HISS predicts that Nb5In2 (C2/m) has a calculated band gap of 0.00 eV.